Calculated properties

crystal; space group; method; calculated band gap [eV]
Rb4SnO3; Pbca; r2SCAN+rVV10; 2.46
MgCu2SiTe4; I-42m, No. 121; an optimally tuned hybrid with spin-orbit coupling; 1.65
Ag7CuGa8Se8S8; P1; r2SCANh; 1.75
NiZnGeO4; P4_122, No. 91; HSE06; 3.71
TiGeO4; P-421m; r2SCAN+rVV10; 1.96
vigezzite (Nb2CaO6); -; HSE06; 4.65
InLu3O; Pm-3m, No. 221; r2SCAN; 0.00
ZnLiKS2; I-4m2, No. 119; HSE06; 3.67
Cs2Te3; Cmc2_1, No. 36; HSE06; 1.20
Ga2Mg3Se6; R3, No. 146; G0W0 with spin-orbit coupling; 3.00
K2Pb2O3; I213; evGW0; 3.03
BiSb3S6; P2_1/m, No. 11; HSE06; 1.81
Sr4Ba3O7; Immm, No. 71; an optimally tuned hybrid with spin-orbit coupling; 4.61
BaNi2Sb2; C2/m; r2SCAN+rVV10; 0.00
Pb5MgTi2Nb2O15; Cm; HSE06; 3.37
BaLaCuSe3; Pnma; r2SCAN; 1.43